At the LDA level, a parallel bilayer of GaSe-type AlS on H-MoTe2 in AbA CaaC stacking (stacking written from the bottom layer up, anion sites capitalized, lattice mismatch fully accommodated by strain) (remark: not checked against measurements) shows a valence band maximum relative to the vacuum above of -5.125 eV and a conduction band minimum relative to the vacuum above of -4.434 eV.
At the harmonic transition-state theory on RPBE//rev-vdW-DF2 level, the surface reaction CH3C(CH)O* → CH3C(C)O* + H* on the Si-terminated MnP-type RhSi(011) surface (axes b < a < c) shows a log10 of the forward rate constant in s⁻¹ (200 °C) of -1.5, a log10 of the forward rate constant in s⁻¹ (300 °C) of 1.1, a log10 of the forward rate constant in s⁻¹ (400 °C) of 2.9 and a log10 of the backward rate constant in s⁻¹ (300 °C, per site at unit coverages) of 7.1.
According to a collision-limit estimate on PBE0-D3(BJ), the gas-phase reaction MoCl4(thf)2 → MoCl3(thf)2 + Cl (thf: tetrahydrofuran) (remark: not checked against measurements) has a log10 of an upper bound on the high-pressure rate constant in s⁻¹ (200 °C) of -14.1, a log10 of an upper bound on the high-pressure rate constant in s⁻¹ (300 °C) of -8.6 and a log10 of an upper bound on the high-pressure rate constant in s⁻¹ (400 °C) of -4.8.
At the r²SCAN level, an O vacancy near the interface of SiO2 on 4H-SiC, polar (0001)/(000-1) faces (2.5 Å into amorphous SiO2 from interface 2 (C face, (000-1), of 4H-SiC), site bonded to 2 Si) (remark: one site in one model; shallow levels aren't counted) shows a stable charge across the gap of 4H-SiC of 0.00 e.
According to ωB97X-D3(BJ), gaseous Mo(vinyl)F5 (name: pentafluoro(vinyl)molybdenum) has a largest F-Mo-F angle of 139 degrees.
At the HSE level, O_C-B_Si in 4H-carborundum (4H polytype, charge 0, spin 1/2, on the hexagonal site of C and the quasi-cubic site of Si, about Cs symmetry, nucleus: O with 3 Si at 1.83 to 1.85 Å, part of the defect, 2.79 Å from the atom with the most spin) shows a principal ¹⁷O hyperfine value (smallest in size) of -91.2 MHz, a principal ¹⁷O hyperfine value (middle in size) of -91.8 MHz, a principal ¹⁷O hyperfine value (largest in size) of -95.3 MHz and a core-polarization part of the isotropic ¹⁷O hyperfine coupling of -1.28 MHz.
At the r²SCAN level, interstitial N at the coincidence interface of tetragonal MoSi2(110) with N-terminated WC-type TaN(0001) (one impurity atom per 0.71 nm², near-coincidence match of 4:9 surface cells, in-plane rotation 0.1°, misfit accommodated by straining TaN 2.8% and 2.5%) (remark: not checked against measurements; an idealized interface, with no sites tried inside the TaN; the fracture surfaces are metastable; the host has moments that may be an artifact) shows a free-surface segregation energy from an interstitial site in bulk MoSi2 (negative if bound) (solute on the MoSi2 fracture surface) of -4.15 eV.
At the r2SCAN+rVV10 level, the reaction O-H* + HfCl4 → O-HfCl3* + HCl at a full inhibitor layer of 2,2,6,6-tetramethyl-3,5-heptanedione (enol) (bound by Hthd + OH* → C11H19O2* + H2O; 1.4 per nm²) on amorphous SiO2 film surface with an areal OH density of 4.1/nm² (surface cell area 1.45 nm²) (remark: an unconfirmed saddle; one patch of a glass that a learned potential made; the reference layer relaxed to a lower form; the slab has a lower form) shows a Bader charge of the reacting Hf atom at the transition state of 2.60 e and a Bader charge of the reacting Cl atom at the transition state of -0.72 e.
At the r²SCAN level, the polar orthorhombic Pca2_1 phase of HfO2 with 12.5% of its cations replaced by Al clustered on neighbouring sites and 3.12% of its O sites vacant for charge compensation (Hf28Al4O62 cell at zero stress, most favorable ferroelectric switching path found without constraints in 32 formula units) (remark: not checked against measurements) shows a switching barrier of 42.2 meV per formula unit.
At the LC-ωPBE-D3(BJ)/SMD//B3LYP-D4 level, the aqueous cleavage of the Si-Cl bond of Si(SiH3)3-Cl (a cluster model of silicon after a halogen's etch) by water (helped by F⁻) (with 3 extra water molecules treated explicitly, 1 mol L⁻¹ etchant, direct pathway involving no adduct) (remark: this method missed its lab check; the change with temperature is unreliable; rough, as its top isn't a saddle) shows a log10 of the Eyring rate per bond in s⁻¹ (80 °C, 1 mol/L of etchant) of 4.7.
At the binary-encounter-Bethe (BEB) theory on Hartree-Fock orbitals with an ωB97M-V threshold level, gaseous InCl3(py) (name: trichloro(pyridine)indium) (remark: not checked against measurements) shows a peak total electron-impact ionization cross section of 23.4 Å² and an electron energy at the peak of the ionization cross section of 76 eV.
At the transition-state theory on optB88-vdW//r2SCAN+rVV10 level, the reaction OH* + CF3C2H4SH → C3H4F3S* + H2O on amorphous Al2O3 with 7.2 OH per nm² (1.11 nm² cell, gas at 10 Pa) (remark: r2SCAN+rVV10 missed its lab check on sticking probabilities; a lower path may exist; one patch of a glass that a learned potential made; the slab has a lower form) shows a Arrhenius activation energy of the reaction from the adsorbed state (250 °C) of 0.97 eV, a log10 of the rate constant of the reaction from the adsorbed state in s⁻¹ (250 °C) of 2.7, a log10 of the reverse rate constant in s⁻¹ (250 °C) of 3.8 and a log10 of the reaction probability per collision (250 °C) of -6.3.
At the transition-state theory on PBE0-D3(BJ) level, the gas-phase reaction ZrCl3(OMe) → ZrHCl3 + HCHO (remark: not checked against measurements; the saddle lies below the separated products) shows a log10 of the high-pressure rate constant in s⁻¹ (200 °C) of -15.2, a log10 of the high-pressure rate constant in s⁻¹ (300 °C) of -10.1 and a log10 of the high-pressure rate constant in s⁻¹ (400 °C) of -6.5.
According to r2SCAN ΔSCF on r2SCAN+rVV10 geometries, a C atom (bonded to H and 2 C, and to Ir of the surface; one of 4 alike) of intact adsorbed benzotriazole on uncovered (111) face of iridium (adsorbate coverage of 0.98 per nm²) (remark: not checked against measurements) has a core-level C 1s binding-energy shift (relative to C bonded to H and 2 C in gaseous benzotriazole, 1.38 and 1.41 Å from its heavy neighbours, after adding the adsorbate-free surface's work function) of -0.54 eV, an initial-state part of the C 1s shift (relative to C bonded to H and 2 C in gaseous benzotriazole, 1.38 and 1.41 Å from its heavy neighbours, after adding the adsorbate-free surface's work function) of 2.14 eV and a final-state (screening) part of the C 1s shift (relative to C bonded to H and 2 C in gaseous benzotriazole, 1.38 and 1.41 Å from its heavy neighbours, after adding the adsorbate-free surface's work function) of -2.68 eV.
According to ωB97M-V/SMD//B3LYP-D4 with no outer waters, [MoO(H2O2)(O2)2(H2O)] (solvent: water) (roughly pentagonal bipyramidal, singlet, ligand bound by 4 O and 1 OH, protonated at O and coordinated O; ligand, in any protonation state: peroxide) has a lowest Wiberg bond order from Mo to the ligand's O of 0.73, a highest Wiberg bond order from Mo to the ligand's O of 0.74, a Wiberg bond order from Mo to the ligand's OH of 0.10, a Wiberg bond order from Mo to oxo of 1.89 and a Wiberg bond order from Mo to water of 0.34.
At the HSE06-D3(BJ)//r2SCAN+rVV10 level, the reaction Y(hfac)3* + 3 H* (on O) → Y vacancy holding 3 H + Y(hfac)3(g) at a top Y atom (originally bonded to 5 O) on bare bixbyite Y2O3(111) (1.94 nm² cell) (remark: not checked against measurements; a state may be metastable) shows a desorption energy of the etch product of 6.14 eV.